Calculated properties

DD-PBE0 on r²SCAN geometries predicts that interstitial Co in a-C:H (36 at.% H) (charge 0, mean over cells' lowest sites) (remark: not checked against measurements; the glass is a bond-switching model; charge or spin leaves the guest in some cells; the glass settled further in some cells) has a solution energy (against a free Co atom) of -1.84 eV.

r²SCAN+rVV10 on rescaled r²SCAN geometries predicts that Ar bound to the N vacancy in HfN [Fm-3m, no. 225] (Ar next to 6 Hf and 12 N, including the vacancy's formation, Ar taken from Ar gas, removed N referred to the pure element) (remark: not checked against measurements) has a solution energy (without zero-point energy) of 13.34 eV and a solution energy (with zero-point energy from r2SCAN) of 13.38 eV.